WTeS on MoSeS was studied in r2SCAN+rVV10 with HSE06 band edges (remark: this method failed a lab check: barrier for holes), where its hole barrier from MoSeS into WTeS equals -0.255 eV.

Within r2SCAN+rVV10 with HSE06 band edges, a cubic sodium chloride (110)/zircon-type hafnium silicate (101) heterostructure is found to have a hole barrier from NaCl into HfSiO4 of -0.0311 eV and an electron barrier from HfSiO4 into NaCl of -0.636 eV.

The (201) face of ErIr2Pt (P4/mmm, no. 123) was studied in DFT (PBEsol), where its vacuum work function equals 4.27 eV.

Immm LiC(011) on P63/mmc InSe(0001) was studied in r2SCAN+rVV10, where its work of separation (WoS) equals 0.220 J m⁻², its shortest nearest-neighbor distance across the interface equals 2.98 Å and its potential step due to the interface dipole equals -0.0554 eV.